Computed values

r2SCAN+rVV10 run on monoclinic V₂TiSe₆ (space group C2/m) finished: average Bader volume of Ti = 9.3 Å³, average Bader volume of V = 9.8 Å³, average Bader volume of Se = 27.4 Å³